Simulation summary

formula, case, theory, remark, result
one calcium atom on an unsupported 1T-phase HfSe2 monolayer with one selenium vacancy on the upper side, -, rev-vdW-DF2 on r2SCAN+rVV10 geometries, the same calculation in r2SCAN+rVV10 missed its lab check; may not be converged, energy relative to the free atom (at the transition state for passing through) -0.06 eV; energy relative to an adatom on the pristine sheet (at the transition state for passing through) 3.18 eV
"thermal ALD of Ir on Ir(111) from Ir(hfac)(CO)2, then chd", "doses: 10 Pa for 2 s then 100 Pa for 10 s, with 5 s purges, chd: 1,3-cyclohexadiene, hfac: hexafluoroacetylacetonate", a mean-field microkinetic model on r2SCAN+rVV10//rev-vdW-DF2 (worse than guessing on published processes), "this model missed its lab check; the model has no sink for the precursor's carbon, so any that stays limits growth; no growth of Ir, with solid C favoured; that may be false, as this functional puts deposition too far uphill", net Ir growth per cycle (300 °C) 0.00 atoms/nm²; net Ir growth per cycle (400 °C) 0.00 atoms/nm²
N-substituted m-phase HfO2 (P21/c) with an anion-site N fraction of 3.12% and a compensating O-vacancy fraction of 1.56%, "in-plane lattice fixed to that of the (111)-oriented polar phase under -2% biaxial strain, own lowest-energy orientation, Hf32O61N2 supercell", r2SCAN+rVV10, the monoclinic phase is strongly distorted, mean bond length of O 2.114 Å
α-quartz germanium dioxide, "Zn_i center, at the energy minimum of the migration path", DFT-r2SCAN, a rival form or path lies close; not checked against measurements, "lowest principal value of the elastic dipole (positive if it expands the crystal) (charge +2, Fermi level at the valence band top) 0.4 eV; middle principal value of the elastic dipole (positive if it expands the crystal) (charge +2, Fermi level at the valence band top) 2.8 eV; highest principal value of the elastic dipole (positive if it expands the crystal) (charge +2, Fermi level at the valence band top) 3.1 eV"
zircon-type ZrSiO4, "N_O center, charge +3, spin 1, about C1 symmetry, nucleus: O with 1 Si at 1.63 Å and 2 Zr at 2.12 to 2.35 Å, 2.7 Å from the atom with the most spin", r2SCAN on HSE06 geometries, "this charge is never the stable one; a lower, rearranged state exists; in a test radical the isotropic part was over 25% off the all-electron value", isotropic ¹⁷O hyperfine coupling a -5.22 MHz; axial ¹⁷O hyperfine coupling b (A∥ = a + 2b) -2.54 MHz
amorphous Ga-Zn mixed oxide with a molar Ga-to-Zn ratio of 1:5, "O atom (bonded to 1 Ga and 2 Zn; 3.93 Å from the defect) at interstitial H (charge +1; as a hydroxyl; nearest metals Zn at 2.4 Å, Zn at 2.5 Å, Zn at 2.6 Å, Zn at 2.6 Å and Ga at 2.8 Å)", HSE06 on r2SCAN geometries, such values missed their lab check; a learned potential made the glass, quadrupole coupling C_Q of ¹⁷O -4.13 MHz
bare rutile-phase TiO2 (110) substrate, "surface Ti atom (bonded to 5 O, and to O of the adsorbate; 1.3 Å below the adsorbate-free surface's top heavy atom; one of 2 alike) beside reacted hexafluoroacetylacetone (enol) (split into C5HF6O2 (on Ti) and H (on O)), areal coverage of 0.87 per square nanometer", PBEsol ΔSCF on r2SCAN+rVV10 geometries, "its lab check passed, but had no case like this; its calibration, in a metal, may not carry over; other products may be lower; less sure, as electrons probably drifted into a level that the hole pulls down; less sure for a transition metal in a compound", "core-level Ti 2p3/2 binding energy (from the vacuum level of the adsorbate-free surface, calibrated to one measured line) 463.46 eV"
reaction SiH4* → SiH3* + H* on Ni/Si-terminated NiSi(111) with 1.9 dmap (1-dimethylamino-2-propoxide) per nm² preadsorbed, "1.54 nm² cell, dmap: 1-dimethylamino-2-propoxide", r2SCAN+rVV10//rev-vdW-DF2, the same calculation in rev-vdW-DF2 missed its lab check on clean surfaces' barriers; an adsorbed state may be short-lived; the layer has a lower arrangement that the search missed, activation barrier from the adsorbed reactant 0.41 eV